According to DFT (LDA), Sc2NiAs (#38) has a volume per atom of 16.6 A^3/atom.